First-principles data

Q: What does DFT-r2SCAN give for RbKTcF6 (P-31c)?
A: The μ_0M_s is 0.22 T.

Q: What does DFT-r2SCAN give for VIrAl2 (Fm-3m)?
A: The μ_0M_s is 0.59 T and the spin polarization P at the Fermi energy is 38 %.